Compound	System	Functional	Remark	Result
*SiBr2CH3 → *CH3 + *SiBr2 on the Si-terminated (10-12) facet of NbSi2	-	optB88-vdW//rev-vdW-DF2	the same calculation in rev-vdW-DF2 missed its lab check	activation energy (E_a) relative to the adsorbed reactant state 1.08 eV
Cl-covered Si(111)	reaction AsH3(g) + Cl* → AsH2* + HCl(g) (exchange with a surface group; the two bonds swap partners) at a surface Si atom, 1.15 nm² cell	RPBE//r²SCAN+rVV10	not checked against measurements	ΔE‡ relative to the adsorbed reactants 3.25 eV; transition state energy E_TS referenced to the non-interacting reactants 3.32 eV; E_a,rev (from adsorbed products) 2.77 eV; overall barrier for reaction and desorption, taken as the largest uphill energy difference from any earlier to any later state 3.32 eV
near-interfacial V_O in an amorphous HfO2/In3GaZn2O8 bilayer, both layers amorphous	4.3 Å into the amorphous HfO2 from interface 2, at a site bonded to 3 Hf	DFT (r2SCAN)	one site in one model; shallow levels aren't counted; a lower structure may be missing	charge state stable throughout the band gap of amorphous In3GaZn2O8 2 e
L12 Al3Sc(111) / 4 atomic planes of rock-salt TiN(001) / L12 Al3Sc(111) junction	listed from the bottom up, matched at 3:10:3 surface cells, strained by up to 2.3%, close-packed rows parallel, the two leads aligned	DFT (r2SCAN)	this method missed its lab check; an idealized interface	W_adh of the upper Al3Sc on TiN 1.31 J m-2
Mo(110), with half a layer of O in threefold hollows (2×1)	surface Mo atom (bonded to 2 O and 10 Mo, and to N of the adsorbate; 1.0 Å below the adsorbate-free surface's top heavy atom) beside intact adsorbed NO, coverage 0.89 per nm²	RPBE ΔSCF on r²SCAN+rVV10 geometries	a bond of the surface opens	Mo 3d5/2 core-level binding energy relative to E_F (calibrated against one experimental peak) 228.47 eV; binding energy offset of the molybdenum 3d5/2 photoemission peak from the substrate's own peak 0.57 eV
O-site F dopant in amorphous InGaZnO (In/Ga/Zn = 2/1/3)	at an O site originally bonded to Zn at 1.89 Å, In at 2.05 Å, In at 2.12 Å, Fermi level at the conduction band minimum, against ½F2 and ½O2	HISS	a learned potential made the glass; not checked against measurements; one site in one model; includes a lasting rearrangement of the glass	E_f (q = -1) 0.19 eV
the gas-phase dissociative ionization e⁻ + CHFBr → CFBr⁺ + H + 2 e⁻	-	ωB97M-V//ωB97X-D3(BJ)	not checked against measurements	minimum energy thermochemically required for the reaction at 0 K 13.04 eV
one Zr atom on free-standing graphene with a trivacancy	-	rev-vdW-DF2 on r²SCAN+rVV10 geometries	the same calculation in r2SCAN+rVV10 missed its lab check	depth of the deepest binding site below the free-atom energy (positive if bound) 9.03 eV; saddle-point energy for permeation relative to the free atom -8.96 eV; energy at the most stable site relative to an adatom on the pristine sheet -6.88 eV; energy relative to an adatom on the pristine sheet at the transition state for passing through -6.81 eV